amorphous Ga-Zn mixed oxide with a molar Ga-to-Zn ratio of 1:5, Ga atom (bonded to 4 O; 3.22 Å from the defect) at an O vacancy holding one H (charge +1; as H on metal; the missing O was bonded to 1 Ga and 3 Zn; nearest metals Ga at 1.8 Å, Zn at 2.0 Å, Zn at 2.5 Å, Zn at 2.7 Å and Ga at 3.2 Å) by LAK on r2SCAN geometries (remark: such values missed their lab check; a learned potential made the glass) -> ⁷¹Ga quadrupole coupling C_Q (eQV_zz/h) 25.8 MHz
hydroxylated wurtzite ZnO(0001), with 5.6 bridging OH per nm², In atom (in C4H10In; bonded to 2 C, and to 2 O of the surface) of the adsorbed product of the step O-H* + InEt3 → O-InEt2* + C2H6, coverage 0.92 per nm² by r2SCAN ΔSCF on r2SCAN+rVV10 geometries (remark: not checked against measurements; the slab has an unscreened polarization field; the product may have lower forms) -> core-level In 3d5/2 binding-energy shift (relative to In bonded to 3 C in gaseous InEt3) -2.83 eV, initial-state part of the In 3d5/2 shift (relative to In bonded to 3 C in gaseous InEt3) -1.75 eV, final-state (screening) part of the In 3d5/2 shift (relative to In bonded to 3 C in gaseous InEt3) -1.08 eV
Al(CH3CH(CH2)CH3)2(Me-amd)/RuAl(110) (Al/Ru-terminated), Me-amd: N,N'-dimethylacetamidinate by detailed balance with unit sticking on optB88-vdW//rev-vdW-DF2 (remark: the same calculation in rev-vdW-DF2 missed its lab check on binding energies) -> lg(k_des/s⁻¹) at T = 200 °C -6.0, lg(k_des/s⁻¹) at T = 300 °C -1.2, lg(k_des/s⁻¹) at T = 400 °C 2.3
rutile titanium dioxide in P42/mnm, #136, complex formed by an Al atom occupying a Ti lattice site and a F atom occupying an O lattice site, charge +1, spin 1/2, about C1 symmetry, nucleus: O with 3 Ti at 1.93 to 1.98 Å, 2.74 Å from the atom with the most spin, mean of 2 alike by r2SCAN on HSE06 geometries -> ¹⁷O quadrupole coupling constant 1.25 MHz, ∫(ρ↑ − ρ↓) dV over the atom's Voronoi cell 0.024 electrons
an O vacancy with added F near the interface of Al2O3 on In0.5Ga0.5As(110), 0.3 Å into the amorphous Al2O3 from interface 1, the upper (110) face of In0.5Ga0.5As against Al2O3 by HSE06 (remark: one site in one model) -> net spin magnetic moment in charge state +1 0.00 Bohr magnetons, closest-neighbor bond length of the F atom, to Al, charge state +1 1.787 Å, intrinsic atomic orbital charge, F atom, q = +1 -0.48 e
bulk SrF2 in Fm-3m, etch reaction SrF2(s) + NH3(g) → SrF(NH2)(g) + HF(g) by RPBE//r2SCAN+rVV10 (remark: only r2SCAN+rVV10 has a lab check's verdict) -> overall reaction energy, normalised to the number of atoms removed 4.93 eV
substitutional W at an Al site of the coincidence interface joining Al-terminated θ-phase CuAl2(001) to Ta-terminated WC-structured TaN(0001), one solute per 1.08 nm² of interface, lattice-matched at 3:15 surface cells with a 15° twist, mismatch strain of 0.1% and -3.7% taken up by TaN by PBEsol (remark: the same calculation in r2SCAN missed its lab check; an idealized interface, with no sites tried inside the TaN; a lower, rearranged form isn't counted; the conductor would break within itself first; the fracture surfaces are metastable) -> Rice-Wang ΔW_sep per solute, solute retained on the cleaved CuAl2 surface (< 0 embrittling) -0.75 eV
monoclinic zirconia in P21/c, #14, As atom occupying an O lattice site, at the O site with 3 Zr neighbors (average distance 2.09 Å), spin moment 0 μB in the +7 charge state and 1 μB in the +6 charge state by r2SCAN (remark: it has rearranged away from the named sites; one charge is never the lowest (negative U); an unsure charge correction; the host also self-traps holes; such energies were too low in their lab check) -> E_opt (vertical), hole photoionization to the valence band from charge +7 3.40 eV
the reaction Ni(CH2CHCH2)(Cp)* → Ni(cyclo[CCHCHCHCH])(CH2CHCH2)* + H* on Al/Ni-terminated NiAl(110) precovered with 10.7 H per nm², 0.94 nm² cell by harmonic transition-state theory on rev-vdW-DF2 (remark: this method missed its lab check on clean surfaces' barriers; may be too fast, as any rise to the separated fragments isn't counted) -> lg(k_fwd/s⁻¹) at 200 °C 1.6, lg(k_fwd/s⁻¹) at 300 °C 3.4, lg(k_fwd/s⁻¹) at 400 °C 4.7, log10 of the reactive uptake coefficient at 300 °C, excluding site blocking by the layer -8.9
Ir(111) (clean surface), ordered monolayer of the thiol C2H6S (R-SH → RS* + ½ H2, R = ethyl), 3.93 molecules/nm², 1 per cell by BEEF-vdW on rev-vdW-DF2 geometries (remark: not checked against measurements) -> substrate workfunction (WF) before SAM deposition 5.72 eV
amorphous Ru37Ta37N26 with one added Hf atom, inserted into the largest voids, then relaxed, average over sites by r2SCAN (remark: not checked against measurements; a learned potential made the glass) -> solution energy referenced to bulk Hf -0.91 eV
silicon-I, complex formed by Bi at a substitutional site and Pt at a substitutional site, charge 0, spin 1/2, about Cs symmetry, nucleus: Si with 4 Si at 2.35 to 2.36 Å, 5.6 Å from the atom with the most spin by DD-PBE0 on HSE06 geometries (remark: the ground state is unsure; the isotropic part lacks core polarization) -> isotropic hyperfine interaction with the ²⁹Si nucleus -26.8 MHz, anisotropic ²⁹Si hyperfine constant b (A∥ = a + 2b) -3.85 MHz
antipolar orthorhombic (Pbca) HfO2 with Ca on 3.12% of the cation sites and Nb on 6.25% of the cation sites, stress-free, one quasi-random Hf29Nb2CaO64 cell by HSE06 on r2SCAN+rVV10 geometries (remark: not checked against measurements) -> HOMO energy relative to the polar Pca2_1 phase, anion-aligned -0.07 eV, conduction-band offset relative to the polar Pca21 phase (anion-aligned) 0.01 eV
amorphous Ga2O3, O atom (bonded to 3 Ga at 1.82 to 1.94 Å) (the lower in coupling of 2 such), defect-free, quenched sample 8 by r2SCAN (remark: such values missed their lab check; a learned potential made the glass) -> ¹⁷O quadrupole coupling C_Q (eQV_zz/h) 4.25 MHz, electric-field-gradient (EFG) asymmetry η 0.88
zinc blende gallium arsenide, complex formed by a S atom occupying an As lattice site and a Sn atom occupying a Ga lattice site, charge 0, atom: As with 3 Ga at 2.42 to 2.44 Å and 1 Sn at 2.68 Å, 2.7 Å from the defect by r2SCAN ΔSCF (remark: such values missed their lab check; one k-point can split like atoms by about 0.3 eV) -> change in arsenic 3d binding energy from its perfect-crystal value -0.22 eV, initial-state term of ΔEB(As 3d) (defective minus perfect crystal) -0.16 eV, ΔEB(As 3d) due to final-state effects (vs. the pristine host) -0.06 eV
added Zn atom in a-SiOCN (11% H), defect charge +1, EF at mid-gap, mean over cells (lowest-energy site in each) by r2SCAN+rVV10 on r2SCAN geometries (remark: not checked against measurements; the glass is a bond-switching model) -> solution energy referenced to bulk Zn 2.14 eV, E_sol (ref. free Zn atom) 0.45 eV
oxygen vacancy in amorphous indium–gallium–zinc oxide (In:Ga:Zn atomic ratio 3:2:1), mean over 3 sites with 1 In + 2 Ga + 1 Zn around the O site, Fermi level at the conduction band minimum, against ½O2 by HSE06 (remark: a learned potential made the glass; not checked against measurements) -> ΔEf (charge +2) 3.04 eV
an extra Ge atom in amorphous SiOₓ with x = 1.5, charge 0, mean over cells by r2SCAN (remark: the glass is a bond-switching model) -> net spin moment at the start of migration 0.0 Bohr magnetons, d_min(Ge–X), X = any atom, migration initial state 2.30 Å, E_strain of the glass (initial state of migration) 4.78 eV
GaInAs2, Ga recoil, near-[001] kick (about 3° off) in CuAu-ordered zinc blende, 144-atom cell, T = 0 K, struck atom bonded to 4 As, 55° from the nearest bond, line passing 1.9 Å from the As atom 4.6 Å ahead by r2SCAN molecular dynamics (remark: not checked against measurements) -> displacement threshold energy Ed for creating a stable defect of any kind 13.7 eV, displacement threshold energy Ed for creating a Frenkel pair of any atom 13.7 eV
F migration toward the interior of CoSi2 at its Co/Si-terminated (110) facet, 9.9 at./nm² of adsorbed F (8 per simulation cell), surface-to-subsurface migration of the weakest-bound atom between its most stable sites, final depth up to 2.15 Å, others as surface spectators by r2SCAN+rVV10 on rescaled rev-vdW-DF2 geometries (remark: not checked against measurements; the shallow and deep sites lie at nearly one depth; the layer reconstructs the surface, and other reconstructions may be lower; metastable, as a structure with a displaced host atom lies lower; the saddle leads to a state with another adatom moved) -> overall ΔE‡ (no ZPE correction) 3.47 eV
NH2/OH/NH-terminated amorphous Si2N2O (1.7, 3.4 and 3.4 groups/nm², respectively), band of the Si-N stretch of NH2 bonded to Si (2 modes per cell), cell area 1.2 nm² by PBEsol (remark: one small patch, and a learned potential made the glass) -> avg. bond length (stretching bonds) 1.714 Å
gas-phase reaction Ta(CH3)3Cl2 + HCOOH → Ta(HCOO)(CH3)3Cl + HCl by ωB97M-V//ωB97X-D3(BJ) (remark: this method missed its lab check on transition metals' reaction enthalpies) -> molar reaction enthalpy ΔrH at T = 298 K 12.9 kJ mol⁻¹, Gibbs free energy of reaction at 100 °C and 1 bar 23.7 kJ mol⁻¹, Gibbs free energy of reaction at 200 °C and 1 bar 25.6 kJ mol⁻¹, Gibbs free energy of reaction at 300 °C and 1 bar 27.1 kJ mol⁻¹, Gibbs free energy of reaction at 400 °C and 1 bar 28.4 kJ mol⁻¹
aqueous-phase oxidation of SiH(OH)2-GeH3 (a model cluster for SiGe) with H2SO5 at the Si-Ge bond, 3 additional explicit water molecules, 1 M preassociated etchant, stepwise oxidation by ωB97M-V/C-PCM//B3LYP-D4 (remark: this method missed its lab check; in ωB97M-V/SMD it lies below a neighboring minimum, so is no barrier from that side) -> relative free energy of the second transition structure (H transfer) at 25 °C, with the sum of the isolated reactants set to zero 45.4 kJ mol⁻¹
cubic scandium oxide in Ia-3, #206, complex formed by a Mg atom occupying a Sc lattice site and a N atom occupying an O lattice site, ground-state configuration in each charge state by HSE06 (remark: not checked against measurements) -> defect relaxation volume in charge state +2 at EF = E_VBM 5.5 Å^3, V_rel (q = +2, EF = CBM) 8.1 Å^3